Calculations on monoclinic Li<sub>3</sub>PSe<sub>3</sub>Te (Cm) (+0.75% (100) biaxial strain) with M08-SO yield a theoretical bandgap energy of 4.48 eV. With r2SCAN+SOC, we obtain for rhombohedral BaF<sub>2</sub>Sr (R-3m) a volume per atom of 28.4 A^3/atom. With PBEsol, we obtain for monoclinic C<sub>3</sub>Ga<sub>2</sub>ScZr<sub>6</sub> (C2/m) a volume per atom of 16.9 A^3/atom. With PBEsol, we obtain for PtAu5 (Cmmm) a min. optical phonon freq. at Γ (imag. as negative) of 76.93 cm-1. Calculations on Sc3VO4Br4 (Fmm2) (at 3 GPa) with r2SCAN+D3(BJ) yield a min. optical phonon freq. at Γ (imag. as negative) of 56.54 cm-1. With r²SCAN, we obtain for tetragonal HgTe<sub>5</sub>Zn<sub>4</sub> (I-4) an elastic constant C<sub>33</sub> of 67.08 GPa, an elastic constant C<sub>44</sub> of 30.49 GPa, a highest phonon frequency at q = 0 for the cell used in the calculation of 178.7 cm-1, a Hill-averaged Poisson ratio of 0.296, a longitudinal sound speed in the polycrystalline material of 3.559 km/s and a transverse sound velocity v<sub>t</sub> of the polycrystalline aggregate of 1.915 km/s. With PBEsol, we obtain for tetragonal Co<sub>3</sub>Ni<sub>2</sub> (I4/mmm) a volume per atom of 10.5 A^3/atom. With N12-SX, we obtain for rhombohedral As<sub>2</sub>Cs<sub>2</sub>Na<sub>3</sub>Rb (R-3m) a volume per atom of 39.2 A^3/atom.